First-principles data

interface between IrOs and hafnium silicate by r2SCAN with HSE06 band edges (remark: a learned potential made the glass; doubtful) => hole barrier 3.73 eV
rhombohedral bismuth(01-12) on top of orthorhombic bismuth trifluoride (100) by r2SCAN+rVV10 with HSE06 band edges (remark: this method failed a lab check: a barrier's change between two metals on one substrate) => hole barrier 4.37 eV
gallium nitride with an Al0.5La0.5O0.91N0.39 overlayer by r2SCAN with hybrid band edges (remark: a learned potential made the glass) => hole barrier -0.426 eV
cubic NbRh3(100) on top of cubic lead telluride (110), lattice match 3 by r2SCAN+rVV10 with HSE06 band edges (remark: this method failed a lab check: a barrier's change between two metals on one substrate) => hole barrier 0.578 eV
interface between Ca3Co and silica by r2SCAN with HSE06 band edges (remark: a learned potential made the glass; doubtful) => hole barrier 6.23 eV
4H-SiC with a TaYO4 overlayer by r2SCAN with hybrid band edges (remark: a learned potential made the glass) => hole barrier 2.48 eV
interface between Al3Tc and silica by r2SCAN with HSE06 band edges (remark: a learned potential made the glass; doubtful) => hole barrier 5.25 eV
interface between Os3Ta and hafnium oxide by r2SCAN with HSE06 band edges (remark: a learned potential made the glass; doubtful) => hole barrier 3.74 eV
Y3Pt on amorphous ZrO2 by r2SCAN with HSE06 band edges (remark: a learned potential made the glass; doubtful) => hole barrier 4.38 eV
interface between ruthenium and hafnium silicate by r2SCAN with HSE06 band edges (remark: a learned potential made the glass; doubtful) => hole barrier 4.15 eV
gallium nitride with an Al0.5Ba0.5O0.76N0.33 overlayer by r2SCAN with hybrid band edges (remark: a learned potential made the glass) => hole barrier -0.790 eV
interface between CoHf and hafnium silicate by r2SCAN with HSE06 band edges (remark: a learned potential made the glass; doubtful) => hole barrier 4.93 eV
interface between PtRu and hafnium oxide by r2SCAN with HSE06 band edges (remark: a learned potential made the glass; doubtful) => hole barrier 3.10 eV
interface between Ta3Ir and alumina by r2SCAN with HSE06 band edges (remark: a learned potential made the glass; doubtful) => hole barrier 4.50 eV
Ca on amorphous HfO2 by r2SCAN with HSE06 band edges (remark: a learned potential made the glass; doubtful) => hole barrier 4.65 eV
AuCa on amorphous HfSiO4 by r2SCAN with HSE06 band edges (remark: a learned potential made the glass; doubtful) => hole barrier 4.95 eV